Calculated properties

When monoclinic SmSBr (No. 14) is calculated with HSE (remark: 4f levels left out), the calculated energy gap is 3.51 eV.

When tetragonal PdO (P42/mmc) is calculated with r²SCAN, the hyperbolic bandwidth is 0.00 eV, the chroma in the L*a*b* color space is 4, the perceptual lightness L* is 69, the redness (a*) is -3, the CIELAB b* is -3 and the flat-surface solar absorptance is 63 %.

We ran r²SCAN on tetragonal Rb2CaCl4 (No. 139) and found that its ε∞ is 2.40.

When rhombohedral CaCdGe2O6 (No. 146) (carriers: electrons) is calculated with full matrix elements in PBEsol, on HSE06's bands, the μe from full e–ph matrix elements is 210 cm2/V·s.

We ran r²SCAN on monoclinic zinc iodate (No. 4) and found that its hydrostatic piezoelectric charge coefficient is 37.4 pC/N, its minimum principal converse piezoelectric coefficient d with the field along the polar axis is -5.7 pC/N, its highest piezoelectric charge constant in shear is 40.7 pC/N and its largest squared coupling factor of the thickness-shear mode is 27.5 %.

We ran HSE on trigonal Cs6PtO2 (No. 162) and found that its calculated energy gap is 1.89 eV.

When rhombohedral nickel trifluoride (No. 148) is calculated with harmonic phonons (r²SCAN+U, with PBE+U's Born charges), the lowest q = 0 optical phonon wavenumber at the r2SCAN+U level (negative for an unstable mode) is 168 1/cm, the highest zone-centre mode frequency from r²SCAN+U, neglecting LO–TO splitting is 621 1/cm, the minimum phonon frequency over cell-doubling q-points calculated with r2SCAN+U (negative values indicate imaginary modes) is 100 1/cm, the wavenumber of the largest imaginary mode at the r²SCAN+U level (written as negative, 0 if absent) is 0 1/cm, the maximum phonon frequency ω_max calculated with r²SCAN+U is 669 1/cm and the centroid of the r2SCAN+U phonon DOS is 336 1/cm.

When monoclinic Cs2KSc3Hf2S10 (No. 8) is calculated with r²SCAN+rVV10, the ρ is 3.85 g cm⁻³, the energy relative to competing phases is 8 meV per atom and the cohesive energy is 5.30 eV per atom.

When tetragonal CsRhCd4As2 (No. 123) is calculated with r²SCAN, the ρ is 6.55 g cm⁻³, the energy relative to competing phases is 183 meV per atom, the cohesive energy is 2.22 eV per atom and the DOS at EF is 0.25 per eV per atom.

We ran r²SCAN+rVV10 on thallium indium disulfide-III and found that its electron density-of-states effective mass is 0.49 m₀, its m*e along the lightest axis is 0.30 m₀, its largest principal value of the conduction-band effective mass tensor is 0.31 m₀, its energy separation to the next conduction band at the CBM is 1.33 eV, its hole density-of-states effective mass is 1.22 m₀ and its minimum eigenvalue of the hole effective-mass tensor is 0.16 m₀.

We ran HSE on Rb2Pd3S4 (Fmmm) and found that its calculated energy gap is 2.14 eV.

When 1T-Ta2CS2 (P-3m1) is calculated with r²SCAN+D3, the ρ is 9.15 g cm⁻³, the energy relative to competing phases is -35 meV per atom and the DOS at EF is 0.26 per eV per atom.

When K2TlBi2 (Pnma) (temperature: 300) is calculated with r²SCAN+rVV10, the lattice contribution to the c-axis thermal conductivity at room temperature from Boltzmann transport theory at the r2SCAN level is 0.21 W/mK.

When Pd2AuH2 (I4/mmm) is calculated with r²SCAN, the calculated energy gap is 0.00 eV.

We ran HSE on cinnabar-type mercury selenide and found that its calculated energy gap is 1.42 eV. When HgSe (F-43m) is measured, the band gap is 0.0 eV (zero-gap material).

We ran r²SCAN+rVV10 on monoclinic LuBi2S4Cl (No. 12) and found that its static k value is 46.9.